Calculated properties

Ca2SnS2O2 (Pbam) / HSE06 hybrid DFT (remark: doubtful: the cell and its end members may not have kept one structure) / energy of mixing from Ca2SnO4 and Ca2SnS4 in the Pbam structure 209.6 meV/atom